Calculated properties

DFT (LDA) predicts that an O-on-C substitution in Zr<sub>3</sub>AlC<sub>2</sub> MAX phase in P6<sub>3</sub>/mmc (25% O doping) has a density of states within about 0.4 eV of the Fermi level of 0.391 states/eV per atom.